crystal  system  functional  remark  NQCC C_Q for Ga-71 [MHz]
InGaZnO<sub>4</sub> (amorphous, low density, 4.75 g/cm³)  Ga atom (bonded to 4 O at 1.81 to 1.88 Å), pristine structure from quench run 5  LAK on r²SCAN geometries  such values missed their lab check; a learned potential made the glass  16.8